Simulation summary

adsorbate-free TiN(100) paired with non-crystalline SiO2 bearing 4.1 OH per square nanometre, initial uptake of WF6 after the inhibitor butanethiol (100 Pa; a full layer wherever it stays), gas-phase precursor at a pressure of 10 Pa by transition-state theory on rev-vdW-DF2//r²SCAN+rVV10 (no better than guessing on published processes) (remark: this method missed its lab check on sticking probabilities; first steps on ideal surfaces, not a film's selectivity; one patch of a glass that a learned potential made; the limits are for a further step that takes 1 s or no time; the slab has a lower form; this approach missed its lab check on selectivity; uptake on TiN(100) may be too high) -> lower limit of log10 of the uptake rate on TiN(100) over that on SiO2 at 250 °C -15.7, lower limit of log10 of the uptake rate on TiN(100) over that on SiO2 at 400 °C -13.8, lower limit of log10 of the uptake rate on TiN(100) over that on SiO2 at 550 °C -13.5, upper limit of lg(R_TiN(100)/R_SiO2) at T = 250 °C -14.0, upper limit of lg(R_TiN(100)/R_SiO2) at T = 400 °C -10.8, upper limit of lg(R_TiN(100)/R_SiO2) at T = 550 °C -8.8